Computed values

| Compound | Case | Theory | Remark | Core-level Hf 4f7/2 binding energy (from the vacuum level of the adsorbate-free surface, calibrated to one measured line) [eV] |
|---|---|---|---|---|
| bare monoclinic HfO2(-111) | surface Hf atom (bonded to 6 O, and to Cl of the adsorbate; 1.3 Å below the adsorbate-free surface's top heavy atom; one of 2 alike) beside reacted SiH3Cl (split into SiH3 (on O) and Cl (on Hf)), coverage 0.76 per nm² | PBEsol ΔSCF on r2SCAN+rVV10 geometries | its lab check passed, but had no case like this; its calibration, in a metal, may not carry over; other products may be lower; less sure for a transition metal in a compound | 21.38 |